Simulation summary

At the r2SCAN+rVV10 level, AsK$_2$ [#166] shows a calculated VBM–CBM gap of 0.22 eV. According to r2SCAN+rVV10, BrF$_2$GeTl [#11] has a calculated VBM–CBM gap of 3.28 eV.